Computed values

r2SCAN gives tetragonal CoPd2Ni9 (space group #139) (I4/mmm order with 56% unlike pairs) an electronic density of states near the Fermi level (within about 0.4 eV) of 1.035 states/eV per atom, a spin polarisation of the electronic states near the Fermi level of -73.19 %, a maximum local spin moment of 1.979 μ_B and a relative energy vs. P4/mmm ordering of 5.065 meV per atom.